{"compound": "a free-standing (011) film of 5 cation layers cut from polar orthorhombic (Pmn21) HfO2", "system": "indexed on a 3.4 × 5.1 × 3.8 Å cell, with 1 × (OH⁻ added on the positive face and H⁺ added on the negative face) per 43 Å² cell, faces named by its polarization as cut", "method": "r2SCAN+rVV10", "remark": "not checked against measurements; the film left that phase as it relaxed, and what it became depends on the search", "change from the bulk in the spacing between cation layers 1 and 2 (counted from the polarization's positive face) [%]": 1.9, "change from the bulk in the spacing between cation layers 2 and 3 (counted from the polarization's positive face) [%]": -2.1, "change from the bulk in the spacing between cation layers 3 and 4 (counted from the polarization's positive face) [%]": -2.0, "change from the bulk in the spacing between cation layers 4 and 5 (counted from the polarization's positive face) [%]": -2.2}
{"compound": "slab model of the orthorhombic Pca21 Hf0.5Zr0.5O2 (011) surface (free-standing, 6 cation layers)", "system": "polar axis [001], Hf planes alternating with Zr planes, 1×2 cell, 1 × (O²⁻ adsorbed on the + face, O²⁻ removed from the − face) per 75 Å² cell", "method": "r2SCAN+rVV10", "remark": "not checked against measurements", "change from the bulk in the spacing between cation layers 1 and 2 (counted from the polarization's positive face) [%]": -17.7, "change from the bulk in the spacing between cation layers 2 and 3 (counted from the polarization's positive face) [%]": 6.0, "change from the bulk in the spacing between cation layers 3 and 4 (counted from the polarization's positive face) [%]": -3.6, "change from the bulk in the spacing between cation layers 4 and 5 (counted from the polarization's positive face) [%]": 12.4, "change from the bulk in the spacing between cation layers 5 and 6 (counted from the polarization's positive face) [%]": -17.3}
{"compound": "free-standing (100) slab of tetragonal (P42/nmc) ZrO2 with 8 cation layers", "system": "orientation given for a 3.6 × 3.6 × 5.2 Å bulk cell, each surface carrying 1 adsorbed HCl per 37 Å²", "method": "r2SCAN+rVV10", "remark": "not checked against measurements", "change from the bulk in the spacing between cation layers 1 and 2 (counted from the surface, mean of both faces) [%]": -18.4, "change from the bulk in the spacing between cation layers 2 and 3 (counted from the surface, mean of both faces) [%]": 13.2, "change from the bulk in the spacing between cation layers 3 and 4 (counted from the surface, mean of both faces) [%]": -7.8, "change from the bulk in the spacing between cation layers 4 and 5 (counted from the surface, mean of both faces) [%]": 7.5}
{"compound": "substrate-free alpha-Al2O3 film (R-3c corundum) with (01-12) orientation and 14 layers of cations", "system": "indexing cell: 4.8 × 4.8 × 13.0 Å, adsorbates: none", "method": "r2SCAN+rVV10", "remark": "this method missed its lab check", "change from the bulk in the spacing between cation layers 1 and 2 (counted from the surface, mean of both faces) [%]": -9.8, "change from the bulk in the spacing between cation layers 2 and 3 (counted from the surface, mean of both faces) [%]": 2.8, "change from the bulk in the spacing between cation layers 3 and 4 (counted from the surface, mean of both faces) [%]": -1.1, "change from the bulk in the spacing between cation layers 4 and 5 (counted from the surface, mean of both faces) [%]": 0.1, "change from the bulk in the spacing between cation layers 5 and 6 (counted from the surface, mean of both faces) [%]": 0.0, "change from the bulk in the spacing between cation layers 6 and 7 (counted from the surface, mean of both faces) [%]": 0.0}